crystal & symmetry & system & method & remark & result & experimental value \\
\hline
AuCuAl & No. 40 & substitutional indium impurity at the gold site, 1 in 12 & r²SCAN+SOC & doubtful: it includes the strain energy of another functional's geometry & ΔE$_{sub}$ 1.03 eV & - \\
Ag2CdSiS4 & I-42m & - & r²SCAN & - & enthalpy of formation -0.58 eV/atom & - \\
PbGeSi$_{3}$ & No. 44 & - & r²SCAN & - & atomic volume 24.0 A^3/atom & - \\
Zr2VCu3 & R-3m & - & optB88-vdW & - & enthalpy of formation -0.04 eV/atom & - \\
Fe$_{9}$O$_{10}$ & No. 2 & neutral oxygen-site vacancy (site 3 of 5), 38-atom cell & r²SCAN & not the ground state & average outward relaxation of the first-neighbor shell around the defect -0.249 Å; largest displacement magnitude among host-lattice atoms 0.409 Å & - \\
Ti$_{6}$Si$_{2}$CF$_{6}$ & No. 162 & - & HSE06+D3(BJ) & - & computed bandgap energy 0.92 eV & - \\
HgZnSe$_{2}$ & No. 122 & (110) surface plane, 4.2 Å film & HSE06 & - & conduction band minimum below the vacuum level 3.64 eV & - \\
Cs$_{2}$AgCl$_{3}$ & No. 62 & neutral hydrogen interstitial, 48-atom cell & PBEsol & - & net magnetic moment of the simulation cell (spin only) 1 μ_B; highest spin magnetic moment among all atomic sites 0.214 μ_B & - \\
MgRh$_{2}$ & - & (10$\bar{1}$0) surface slab, about 13 Å thick, with Cd for the outermost Mg & PBEsol & - & average nearest-neighbor distance ⟨d$_{NN}$⟩ 2.630 Å; vertical distance between the top and bottom atoms 11.82 Å; substituent–host nearest-neighbor distance in the film 2.873 Å & - \\
Sr$_{3}$Pd$_{7}$Al$_{2}$ & No. 12 & neutral palladium-on-aluminum antisite, 36-atom cell & r²SCAN & - & average outward relaxation of the first-neighbor shell around the defect 0.134 Å; largest displacement magnitude among host-lattice atoms 0.195 Å & - \\
AgCu$_{3}$In & No. 2 & neutral indium-on-copper antisite (site 4 of 4), 30-atom cell, from the pure elements & r²SCAN+SOC & doubtful: it includes the strain energy of another functional's geometry & formation energy E$_{f}$ 0.31 eV & - \\
orthorhombic BaSi$_{2}$ & - & substitutional fluorine impurity at the silicon site (site 1 of 3), 3.12% F & PBEsol & doubtful: this method may have relaxed the cell to another structure than the given one & computed maximum bandgap in the neighbourhood of the Fermi energy 0.249 eV; computed energy of the lowest unoccupied state relative to the highest occupied state 0.126 eV & undoped BaSi2 (Pnma): band gap = 1.3 eV \\
YZnGa$_{2}$ & No. 123 & neutral yttrium self-interstitial, 32-atom cell, from the pure elements & HSE06 & doubtful: it includes the strain energy of another functional's geometry & formation energy E$_{f}$ -0.13 eV & - \\
ZrPt$_{2}$Ag & No. 139 & substitutional iridium impurity at the platinum site, 1 in 16 & r²SCAN & - & ΔE$_{sub}$ 0.66 eV & - \\
Ga$_{8}$P$_{3}$As$_{4}$Sb & No. 6 & - & PBEsol & - & computed maximum bandgap in the neighbourhood of the Fermi energy 0.269 eV; computed energy of the lowest unoccupied state relative to the highest occupied state 0.269 eV & - \\
BaMg$_{4}$In$_{8}$ & No. 12 & neutral nitrogen interstitial, 26-atom cell, from the pure elements & PET-OMAD-S (machine-learned potential) & doubtful & formation energy E$_{f}$ 0.23 eV & - \\
MgRuCoSi & No. 216 & (110) surface plane, 8.2 Å film & HSE06 & - & work function 4.03 eV & - \\
Sr$_{2}$GeO$_{4}$ & No. 139 & - & HSE06 & - & computed maximum bandgap in the neighbourhood of the Fermi energy 4.663 eV; computed energy of the lowest unoccupied state relative to the highest occupied state 4.663 eV & - \\
Rb2InBiBrCl5 & P1 & - & PBEsol & - & enthalpy of formation -1.38 eV/atom & - \\
Ta$_{3}$CSe$_{3}$ & - & isolated sheet & r²SCAN & - & computed energy of the lowest unoccupied state relative to the highest occupied state 0.000 eV & - \\
Mg$_{3}$YZn$_{3}$ & No. 176 & (0001) surface plane, 6.8 Å film & r²SCAN & - & work function 3.84 eV & - \\
IrRh$_{2}$Al$_{3}$ & No. 123 & - & PBEsol & - & min. optical phonon freq. at Γ (imag. as negative) 103.3 cm-1 & - \\
Pd2NiIn3 & P4/mmm & - & PBEsol & - & computed bandgap energy 0.00 eV & - \\
TaIr & Pmma & Au substituting for Ir (site 1 of 2), 1 in 12 & HSE06 & - & electronic density of states near the Fermi level (within about 0.4 eV) 0.596 states/eV per atom & - \\
MgZrO$_{3}$ & No. 148 & substitutional lithium impurity at the magnesium site, 1 in 8 & DD-RSH-CAM & - & computed maximum bandgap in the neighbourhood of the Fermi energy 5.947 eV; computed energy of the lowest unoccupied state relative to the highest occupied state 1.192 eV; net magnetic moment of the simulation cell (spin only) 1 μ_B; highest spin magnetic moment among all atomic sites 0.269 μ_B & - \\
SrHOI & No. 186 & - & HSE06 & - & enthalpy of formation -1.97 eV/atom & - \\
K$_{4}$CuAgSb$_{2}$ & No. 12 & - & SevenNet-l3i5 (machine-learned potential) & - & transverse sound velocity v$_{t}$ of the polycrystalline aggregate 1.425 km/s; elastic-constant Debye temperature T$_{D}$ 146.1 K & - \\
In$_{2}$Al$_{5}$P$_{2}$As$_{5}$ & No. 8 & neutral phosphorus-on-indium antisite (next to 4 As), 42-atom cell, from the pure elements & r²SCAN+SOC & - & formation energy E$_{f}$ 2.37 eV & - \\
Cu$_{2}$Al$_{2}$Se$_{3}$Te & No. 5 & substitutional bismuth impurity at the selenium site (site 2 of 2), 1 in 12 & r²SCAN & - & ΔE$_{sub}$ 2.66 eV & - \\
MnAl$_{2}$ & No. 63 & substitutional thallium impurity at the aluminum site (next to 6 Al and 6 Mn), 1 in 24 & r²SCAN & not the ground state & ΔE$_{sub}$ 2.15 eV & - \\
La$_{6}$SnO$_{12}$ & No. 148 & - & r²SCAN & - & unit-cell edge length a 10.43 Å; c-axis lattice parameter 9.873 Å & - \\
V$_{4}$Cr$_{5}$ & No. 139 & (110) surface plane, 18.3 Å film & LDA & - & work function 5.08 eV & - \\